DFT results

monoclinic Sn₂Pb₂S₂SeTe (No. 6) (m/n superlattice, m = 2, n = 2) was studied in PBE (remark: doubtful: it includes the strain energy of another functional's geometry), where its E_form equals -0.4 eV/atom.
Within r2SCAN, orthorhombic Pt₂GeSi (No. 26) is found to have an E_form of -0.6 eV/atom.
trigonal LuYO₃ (No. 156) was studied in PBEsol (remark: doubtful: it includes the strain energy of another functional's geometry), where its E_form equals -3.7 eV/atom.
Within PBE, rhombohedral KNaLi₂Cl₂I₂ (No. 160) (m/n superlattice, m = 2, n = 2) is found to have an E_form of -1.6 eV/atom.
orthorhombic Ti₄Al₂BiSb (No. 25) (m/n superlattice, m = 2, n = 2) was studied in PET-OMat-S (machine-learned potential), where its E_form equals -0.2 eV/atom.
FeCoPt4Ni2 (Pmmm) (1 + 1 superlattice) was studied in PBEsol, where its E_form equals -0.1 eV/atom.
trigonal GaSbAl₂N₂As₂ (No. 156) (m/n superlattice, m = 2, n = 2) was studied in PBE (remark: doubtful: it includes the strain energy of another functional's geometry), where its E_form equals 0.0 eV/atom.
orthorhombic Fe₂Co₂PdPtNi₂ (No. 47) (m/n superlattice, m = 1, n = 1) was studied in revTPSS (remark: doubtful: it includes the strain energy of another functional's geometry), where its E_form equals -0.1 eV/atom.
Within SevenNet-0 (machine-learned potential), tetragonal NiPtAg₂Cu₄ (No. 123) (m/n superlattice, m = 1, n = 1) is found to have an E_form of 0.1 eV/atom.
Within PBEsol, hexagonal Cu₂ScGaO₄ (No. 187) (m/n superlattice, m = 2, n = 2) is found to have an E_form of -1.9 eV/atom.
trigonal In₂AlSb₃ (No. 156) was studied in r2SCAN (remark: doubtful: it includes the strain energy of another functional's geometry), where its E_form equals -0.2 eV/atom.
hexagonal TaNbPb₂S₄ (No. 187) (m/n superlattice, m = 1, n = 1) was studied in PBEsol, where its E_form equals -1.0 eV/atom.